* reconstructed amorphous Al₂O₃ with F, recoil ejection of O from the surface, PKA: O with 3 O–Al bonds to the surface, depth from topmost atom: 1.41 Å, E_PKA = 12.66 eV, direction: outward normal, cell: 1.11 nm², temperature: 0 K, one trajectory: r2SCAN molecular dynamics (remark: a learned potential made the glass) strongest attractive force pulling the oxygen atom back towards the surface 7.54 eV/Å, vertical distance risen by O at the point of strongest force 1.25 Å, trajectory angle to the surface normal upon detachment of the oxygen 22 degrees, E_kin,∥(O) on clearing the surface 0.14 eV, E_k(slab) when the O gets clear of the surface 0.56 eV, max. displacement in the slab as the O gets clear 0.53 Å
* bare bixbyite Y2O3(111), recoil ejection of O from the surface, PKA: O with 4 O–Y bonds to the surface, depth from topmost atom: 1.36 Å, E_PKA = 11.09 eV, direction: outward normal, cell: 1.94 nm², temperature: 0 K, one trajectory: r2SCAN molecular dynamics strongest attractive force pulling the oxygen atom back towards the surface 4.18 eV/Å, vertical distance risen by O at the point of strongest force 1.88 Å, trajectory angle to the surface normal upon detachment of the oxygen 17 degrees, E_kin,∥(O) on clearing the surface 0.12 eV, E_k(slab) when the O gets clear of the surface 0.64 eV, max. displacement in the slab as the O gets clear 0.32 Å